First-principles data

- Y5SiSe4 in I4/m: DFT-LDA (remark: doubtful: it includes the strain energy of another functional's geometry) ΔE_f -1.80 eV/atom